Simulation summary

* HfNbGe2O8 (I-4m2, no. 119): PBE ρ_calc 6.346 g/cm3, mean nearest-neighbor separation 1.840 Å, cell parameter a 6.728 Å, c-axis length 6.297 Å, Nb-site bond length averaged over the 8 nearest neighbours 2.182 Å
* PdCuSn8 (C222, no. 21), +2.4% uniaxial strain parallel to [100]: PBE longest Cu–neighbour distance in the first coordination sphere 2.842 Å, mean transverse normal strain -0.854 %